1. Cu at the Σ3 (112)[1-10] symmetric tilt grain boundary of bcc Mo, one solute per 0.73 nm² of boundary area: RPBE (remark: only its sign in r2SCAN was checked against measurements) ΔW_sep per solute atom (Rice-Wang), as-cleaved solute site, negative for embrittlement -0.78 eV